First-principles data

| formula | case | theory | remark | result |
|---|---|---|---|---|
| gas-phase reaction Cr(acac)3 + NH3 → Cr(NH2)(acac)2 + Hacac | acac: acetylacetonato | transition-state theory on PBE0-D3(BJ) | not checked against measurements; the saddle lies below the separated products; the barrier from the reactants' complex may be much higher | log10(k′/s⁻¹), with k′ the pseudo-first-order rate constant at 100 Pa co-reactant and 200 °C -11.1; log10(k′/s⁻¹), with k′ the pseudo-first-order rate constant at 100 Pa co-reactant and 300 °C -8.6; log10(k′/s⁻¹), with k′ the pseudo-first-order rate constant at 100 Pa co-reactant and 400 °C -6.8 |
| gas-phase reaction Hf(NEtMe)4 + H2O → Hf(NEtMe)3(OH) + HNEtMe | - | transition-state theory on r2SCAN-D4//PBE0-D3(BJ) | not checked against measurements; the reactants first form a complex; the barrier from the reactants' complex may be much higher | log10(k′/s⁻¹), with k′ the pseudo-first-order rate constant at 100 Pa co-reactant and 200 °C 4.5; log10(k′/s⁻¹), with k′ the pseudo-first-order rate constant at 100 Pa co-reactant and 300 °C 4.0; log10(k′/s⁻¹), with k′ the pseudo-first-order rate constant at 100 Pa co-reactant and 400 °C 3.8 |
| the gas-phase reaction SiH2(NMe2)2 + H2O → SiH(NMe2)2(OH) + H2 | - | transition-state theory on ωB97M-V//PBE0-D3(BJ) | not checked against measurements; the barrier from the reactants' complex may be much higher | log10(k′/s⁻¹), with k′ the pseudo-first-order rate constant at 100 Pa co-reactant and 200 °C -11.4; log10(k′/s⁻¹), with k′ the pseudo-first-order rate constant at 100 Pa co-reactant and 300 °C -9.1; log10(k′/s⁻¹), with k′ the pseudo-first-order rate constant at 100 Pa co-reactant and 400 °C -7.4 |
| gas-phase reaction RhCl(CO)2 + H2 → RhH(CO)2 + HCl | - | transition-state theory on PBE0-D3(BJ) | not checked against measurements; the saddle lies below the separated products; a lower saddle may have been missed; oxidative addition wasn't searched | log10(k′/s⁻¹), with k′ the pseudo-first-order rate constant at 100 Pa co-reactant and 200 °C 0.0; log10(k′/s⁻¹), with k′ the pseudo-first-order rate constant at 100 Pa co-reactant and 300 °C 1.4; log10(k′/s⁻¹), with k′ the pseudo-first-order rate constant at 100 Pa co-reactant and 400 °C 2.1 |
| gas-phase reaction Hf(OMe)4 + H2S → Hf(OMe)3(SH) + MeOH | - | transition-state theory on PBE0-D3(BJ) | not checked against measurements; the saddle lies below the separated products; the barrier from the reactants' complex may be much higher | log10(k′/s⁻¹), with k′ the pseudo-first-order rate constant at 100 Pa co-reactant and 200 °C 2.3; log10(k′/s⁻¹), with k′ the pseudo-first-order rate constant at 100 Pa co-reactant and 300 °C 2.5; log10(k′/s⁻¹), with k′ the pseudo-first-order rate constant at 100 Pa co-reactant and 400 °C 2.6 |
| gas-phase reaction SiH4 + H2S → SiH3(SH) + H2 | - | transition-state theory on ωB97M(2)//PBE0-D3(BJ) | not checked against measurements; the barrier from the reactants' complex may be much higher | log10(k′/s⁻¹), with k′ the pseudo-first-order rate constant at 100 Pa co-reactant and 200 °C -19.8; log10(k′/s⁻¹), with k′ the pseudo-first-order rate constant at 100 Pa co-reactant and 300 °C -15.6; log10(k′/s⁻¹), with k′ the pseudo-first-order rate constant at 100 Pa co-reactant and 400 °C -12.6 |
| gas-phase reaction W(NMe2)6 + H2O → W(NMe2)5(OH) + HNMe2 | - | transition-state theory on ωB97M-V//PBE0-D3(BJ) | not checked against measurements; the barrier from the reactants' complex may be much higher | log10(k′/s⁻¹), with k′ the pseudo-first-order rate constant at 100 Pa co-reactant and 200 °C -19.9; log10(k′/s⁻¹), with k′ the pseudo-first-order rate constant at 100 Pa co-reactant and 300 °C -16.1; log10(k′/s⁻¹), with k′ the pseudo-first-order rate constant at 100 Pa co-reactant and 400 °C -13.4 |
| gas-phase reaction MoCl4(PMe3)2 + NH3 → MoCl3(NH2)(PMe3)2 + HCl | - | transition-state theory on ωB97M-V//PBE0-D3(BJ) | not checked against measurements; a lower saddle may have been missed; the barrier from the reactants' complex may be much higher | log10(k′/s⁻¹), with k′ the pseudo-first-order rate constant at 100 Pa co-reactant and 200 °C -5.2; log10(k′/s⁻¹), with k′ the pseudo-first-order rate constant at 100 Pa co-reactant and 300 °C -4.1; log10(k′/s⁻¹), with k′ the pseudo-first-order rate constant at 100 Pa co-reactant and 400 °C -3.2 |
| the gas-phase reaction In(NEt2)3 + NH3 → In(NH2)(NEt2)2 + HNEt2 | - | transition-state theory on PBE0-D3(BJ) | not checked against measurements; the saddle lies below the separated products; the reactants first form a complex; the barrier from the reactants' complex may be much higher | log10(k′/s⁻¹), with k′ the pseudo-first-order rate constant at 100 Pa co-reactant and 200 °C 4.7; log10(k′/s⁻¹), with k′ the pseudo-first-order rate constant at 100 Pa co-reactant and 300 °C 4.1; log10(k′/s⁻¹), with k′ the pseudo-first-order rate constant at 100 Pa co-reactant and 400 °C 3.8 |
| gas-phase reaction Zn(OtBu)2 + HF → ZnF(OtBu) + tBuOH | - | transition-state theory on ωB97M-V//PBE0-D3(BJ) | not checked against measurements; the saddle lies below the separated products; the reactants first form a complex; the barrier from the reactants' complex may be much higher; at the collision or kT/h limit | log10(k′/s⁻¹), with k′ the pseudo-first-order rate constant at 100 Pa co-reactant and 300 °C 6.9 |
| gas-phase reaction MoI4 + H2 → MoHI3 + HI | - | transition-state theory on r2SCAN-D4//PBE0-D3(BJ) | not checked against measurements; the saddle lies below the separated products; oxidative addition wasn't searched | log10(k′/s⁻¹), with k′ the pseudo-first-order rate constant at 100 Pa co-reactant and 200 °C -9.0; log10(k′/s⁻¹), with k′ the pseudo-first-order rate constant at 100 Pa co-reactant and 300 °C -6.6; log10(k′/s⁻¹), with k′ the pseudo-first-order rate constant at 100 Pa co-reactant and 400 °C -4.8 |
| gas-phase reaction Mo(NtBu)2(NMe2)2 + H2O → Mo(NtBu)2(NMe2)(OH) + HNMe2 | - | transition-state theory on r2SCAN-D4//PBE0-D3(BJ) | not checked against measurements; the barrier from the reactants' complex may be much higher | log10(k′/s⁻¹), with k′ the pseudo-first-order rate constant at 100 Pa co-reactant and 200 °C 0.7; log10(k′/s⁻¹), with k′ the pseudo-first-order rate constant at 100 Pa co-reactant and 300 °C 0.9; log10(k′/s⁻¹), with k′ the pseudo-first-order rate constant at 100 Pa co-reactant and 400 °C 1.0 |
| gas-phase reaction Te(tBu)2 + HF → Te(tBu)F + isobutane | - | transition-state theory on ωB97M-V//PBE0-D3(BJ) | not checked against measurements; the barrier from the reactants' complex may be much higher | log10(k′/s⁻¹), with k′ the pseudo-first-order rate constant at 100 Pa co-reactant and 200 °C -19.0; log10(k′/s⁻¹), with k′ the pseudo-first-order rate constant at 100 Pa co-reactant and 300 °C -15.1; log10(k′/s⁻¹), with k′ the pseudo-first-order rate constant at 100 Pa co-reactant and 400 °C -12.4 |
| gas-phase reaction Cu(acac)2 + H2 → CuH(acac) + Hacac | acac: acetylacetonato | transition-state theory on ωB97M-V//PBE0-D3(BJ) | not checked against measurements; the saddle lies below the separated products; oxidative addition wasn't searched | log10(k′/s⁻¹), with k′ the pseudo-first-order rate constant at 100 Pa co-reactant and 200 °C -10.0; log10(k′/s⁻¹), with k′ the pseudo-first-order rate constant at 100 Pa co-reactant and 300 °C -7.4; log10(k′/s⁻¹), with k′ the pseudo-first-order rate constant at 100 Pa co-reactant and 400 °C -5.6 |
| gas-phase reaction Ta(NMe2)5 + H2 → TaH(NMe2)4 + HNMe2 | - | transition-state theory on PBE0-D3(BJ) | not checked against measurements | log10(k′/s⁻¹), with k′ the pseudo-first-order rate constant at 100 Pa co-reactant and 200 °C -5.0; log10(k′/s⁻¹), with k′ the pseudo-first-order rate constant at 100 Pa co-reactant and 300 °C -3.4; log10(k′/s⁻¹), with k′ the pseudo-first-order rate constant at 100 Pa co-reactant and 400 °C -2.4 |
| gas-phase reaction ZrEt4 + NH3 → ZrEt3(NH2) + C2H6 | - | transition-state theory on ωB97M(2)//PBE0-D3(BJ) | not checked against measurements; the barrier from the reactants' complex may be much higher | log10(k′/s⁻¹), with k′ the pseudo-first-order rate constant at 100 Pa co-reactant and 200 °C -1.1; log10(k′/s⁻¹), with k′ the pseudo-first-order rate constant at 100 Pa co-reactant and 300 °C -0.7; log10(k′/s⁻¹), with k′ the pseudo-first-order rate constant at 100 Pa co-reactant and 400 °C -0.3 |
| gas-phase reaction NiCp2 + HF → NiCpF + CpH | - | transition-state theory on CCSD(T)//PBE0-D3(BJ) | not checked against measurements; the program warned about an electronic state; the barrier from the reactants' complex may be much higher | log10(k′/s⁻¹), with k′ the pseudo-first-order rate constant at 100 Pa co-reactant and 200 °C -7.1; log10(k′/s⁻¹), with k′ the pseudo-first-order rate constant at 100 Pa co-reactant and 300 °C -5.2; log10(k′/s⁻¹), with k′ the pseudo-first-order rate constant at 100 Pa co-reactant and 400 °C -3.9 |
| gas-phase reaction P(OtBu)3 + NH3 → P(NH2)(OtBu)2 + tBuOH | - | transition-state theory on r2SCAN-D4//PBE0-D3(BJ) | not checked against measurements; the barrier from the reactants' complex may be much higher | log10(k′/s⁻¹), with k′ the pseudo-first-order rate constant at 100 Pa co-reactant and 200 °C -14.1; log10(k′/s⁻¹), with k′ the pseudo-first-order rate constant at 100 Pa co-reactant and 300 °C -11.3; log10(k′/s⁻¹), with k′ the pseudo-first-order rate constant at 100 Pa co-reactant and 400 °C -9.3 |
| the gas-phase reaction MoO2I2 + SiH4 → MoO2HI + SiH3I | - | transition-state theory on PBE0-D3(BJ) | not checked against measurements | log10(k′/s⁻¹), with k′ the pseudo-first-order rate constant at 100 Pa co-reactant and 200 °C -8.2; log10(k′/s⁻¹), with k′ the pseudo-first-order rate constant at 100 Pa co-reactant and 300 °C -6.3; log10(k′/s⁻¹), with k′ the pseudo-first-order rate constant at 100 Pa co-reactant and 400 °C -4.9 |
| gas-phase reaction WF5 + NH3 → WF4(NH2) + HF | - | transition-state theory on ωB97M(2)//ωB97M-V | not checked against measurements; the reactants first form a complex; the barrier from the reactants' complex may be much higher | log10(k′/s⁻¹), with k′ the pseudo-first-order rate constant at 100 Pa co-reactant and 200 °C 2.9; log10(k′/s⁻¹), with k′ the pseudo-first-order rate constant at 100 Pa co-reactant and 300 °C 2.7; log10(k′/s⁻¹), with k′ the pseudo-first-order rate constant at 100 Pa co-reactant and 400 °C 2.6 |
| the gas-phase reaction P(OtBu)3 + H2O → P(OH)(OtBu)2 + tBuOH | - | transition-state theory on r2SCAN-D4//PBE0-D3(BJ) | not checked against measurements; the barrier from the reactants' complex may be much higher | log10(k′/s⁻¹), with k′ the pseudo-first-order rate constant at 100 Pa co-reactant and 200 °C -15.5; log10(k′/s⁻¹), with k′ the pseudo-first-order rate constant at 100 Pa co-reactant and 300 °C -12.4; log10(k′/s⁻¹), with k′ the pseudo-first-order rate constant at 100 Pa co-reactant and 400 °C -10.3 |
| gas-phase reaction Ru(Me-amd)2(CO)2 + H2 → RuH(Me-amd)(CO)2 + HMe-amd | Me-amd: N,N'-dimethylacetamidinato | transition-state theory on CCSD(T)//PBE0-D3(BJ) | not checked against measurements; oxidative addition wasn't searched | log10(k′/s⁻¹), with k′ the pseudo-first-order rate constant at 100 Pa co-reactant and 200 °C -7.3; log10(k′/s⁻¹), with k′ the pseudo-first-order rate constant at 100 Pa co-reactant and 300 °C -5.3; log10(k′/s⁻¹), with k′ the pseudo-first-order rate constant at 100 Pa co-reactant and 400 °C -3.8 |
| the gas-phase reaction SiCl4 + H2O → SiCl3(OH) + HCl | - | transition-state theory on CCSD(T)//PBE0-D3(BJ) | not checked against measurements; the barrier from the reactants' complex may be much higher | log10(k′/s⁻¹), with k′ the pseudo-first-order rate constant at 100 Pa co-reactant and 200 °C -7.7; log10(k′/s⁻¹), with k′ the pseudo-first-order rate constant at 100 Pa co-reactant and 300 °C -5.8; log10(k′/s⁻¹), with k′ the pseudo-first-order rate constant at 100 Pa co-reactant and 400 °C -4.4 |
| the gas-phase reaction SnCl4 + HF → SnFCl3 + HCl | - | transition-state theory on ωB97M(2)//PBE0-D3(BJ) | not checked against measurements; the barrier from the reactants' complex may be much higher | log10(k′/s⁻¹), with k′ the pseudo-first-order rate constant at 100 Pa co-reactant and 200 °C -3.8; log10(k′/s⁻¹), with k′ the pseudo-first-order rate constant at 100 Pa co-reactant and 300 °C -2.6; log10(k′/s⁻¹), with k′ the pseudo-first-order rate constant at 100 Pa co-reactant and 400 °C -1.7 |
| gas-phase reaction SeH2 + H2O → SeH(OH) + H2 | - | transition-state theory on ωB97M(2)//PBE0-D3(BJ) | not checked against measurements; the barrier from the reactants' complex may be much higher | log10(k′/s⁻¹), with k′ the pseudo-first-order rate constant at 100 Pa co-reactant and 200 °C -38.0; log10(k′/s⁻¹), with k′ the pseudo-first-order rate constant at 100 Pa co-reactant and 300 °C -30.7; log10(k′/s⁻¹), with k′ the pseudo-first-order rate constant at 100 Pa co-reactant and 400 °C -25.6 |
| gas-phase reaction Rh(MeCp)(C2H4)2 + NH3 → Rh(NH2)(C2H4)2 + MeCpH | - | transition-state theory on r2SCAN-D4//PBE0-D3(BJ) | not checked against measurements; the saddle lies below the separated products; the barrier from the reactants' complex may be much higher | log10(k′/s⁻¹), with k′ the pseudo-first-order rate constant at 100 Pa co-reactant and 200 °C -13.7; log10(k′/s⁻¹), with k′ the pseudo-first-order rate constant at 100 Pa co-reactant and 300 °C -11.0; log10(k′/s⁻¹), with k′ the pseudo-first-order rate constant at 100 Pa co-reactant and 400 °C -9.0 |
| gas-phase reaction La(iPr-fmd)3 + NH3 → La(NH2)(iPr-fmd)2 + HiPr-fmd | iPr-fmd: N,N'-diisopropylformamidinato | transition-state theory on PBE0-D3(BJ) | not checked against measurements; the saddle lies below the separated products; the barrier from the reactants' complex may be much higher | log10(k′/s⁻¹), with k′ the pseudo-first-order rate constant at 100 Pa co-reactant and 200 °C -1.4; log10(k′/s⁻¹), with k′ the pseudo-first-order rate constant at 100 Pa co-reactant and 300 °C 0.8; log10(k′/s⁻¹), with k′ the pseudo-first-order rate constant at 100 Pa co-reactant and 400 °C 2.3 |
| the gas-phase reaction InCl3 + HF → InFCl2 + HCl | - | transition-state theory on PBE0-D3(BJ)//ωB97M-V | not checked against measurements; the saddle lies below the separated products; the barrier from the reactants' complex may be much higher | log10(k′/s⁻¹), with k′ the pseudo-first-order rate constant at 100 Pa co-reactant and 200 °C 1.1; log10(k′/s⁻¹), with k′ the pseudo-first-order rate constant at 100 Pa co-reactant and 300 °C 2.2; log10(k′/s⁻¹), with k′ the pseudo-first-order rate constant at 100 Pa co-reactant and 400 °C 2.6 |
| gas-phase reaction RuCp2 + NH3 → RuCp(NH2) + CpH | - | transition-state theory on ωB97M-V//PBE0-D3(BJ) | not checked against measurements; the saddle lies below the separated products; the barrier from the reactants' complex may be much higher | log10(k′/s⁻¹), with k′ the pseudo-first-order rate constant at 100 Pa co-reactant and 200 °C -23.6; log10(k′/s⁻¹), with k′ the pseudo-first-order rate constant at 100 Pa co-reactant and 300 °C -18.9; log10(k′/s⁻¹), with k′ the pseudo-first-order rate constant at 100 Pa co-reactant and 400 °C -15.5 |
| gas-phase reaction RhI3 + NH3 → RhI2(NH2) + HI | - | transition-state theory on PBE0-D3(BJ) | not checked against measurements; the saddle lies below the separated products; a ground state's spin is unsure; the barrier from the reactants' complex may be much higher | log10(k′/s⁻¹), with k′ the pseudo-first-order rate constant at 100 Pa co-reactant and 200 °C -3.8; log10(k′/s⁻¹), with k′ the pseudo-first-order rate constant at 100 Pa co-reactant and 300 °C -2.5; log10(k′/s⁻¹), with k′ the pseudo-first-order rate constant at 100 Pa co-reactant and 400 °C -1.7 |
| gas-phase reaction SiMe2(OMe)2 + HF → SiMeF(OMe)2 + CH4 | - | transition-state theory on PBE0-D3(BJ) | not checked against measurements; the barrier from the reactants' complex may be much higher | log10(k′/s⁻¹), with k′ the pseudo-first-order rate constant at 100 Pa co-reactant and 200 °C -11.6; log10(k′/s⁻¹), with k′ the pseudo-first-order rate constant at 100 Pa co-reactant and 300 °C -9.2; log10(k′/s⁻¹), with k′ the pseudo-first-order rate constant at 100 Pa co-reactant and 400 °C -7.5 |
| gas-phase reaction Ir(EtCp)(chd) + NH3 → Ir(NH2)(chd) + EtCpH | chd: 1,3-cyclohexadiene | transition-state theory on PBE0-D3(BJ) | not checked against measurements; the saddle lies below the separated products; the barrier from the reactants' complex may be much higher | log10(k′/s⁻¹), with k′ the pseudo-first-order rate constant at 100 Pa co-reactant and 200 °C -14.7; log10(k′/s⁻¹), with k′ the pseudo-first-order rate constant at 100 Pa co-reactant and 300 °C -11.7; log10(k′/s⁻¹), with k′ the pseudo-first-order rate constant at 100 Pa co-reactant and 400 °C -9.7 |